DFT results

Crystal; Space group; Method; Result
BaSrYTaO6; P21; a fit to the RPA's screening (on r2SCAN's bands); inverse screening radius 1.40 Å⁻¹
Mn2 Nb5 O4; I4/mmm; DFT (r2SCAN); mean atomic volume 12.3 Å^3/atom
Nb3Mn3GeSiB; P-6; DFT (r2SCAN); "calculated density 7.45 g/cm3; energy above the convex hull of competing phases 51 meV/atom; energy of cohesion 5.34 eV per atom; DOS at E_F 0.55 per eV per atom"
Ba3 O5 P2 Sc2 V2; I4/mmm; DFT (r2SCAN); "largest local moment 1.55 μ_B; μ_0M 0.00 T; energy gain of the FM state over the most stable alternative spin configuration -78 meV per magnetic atom"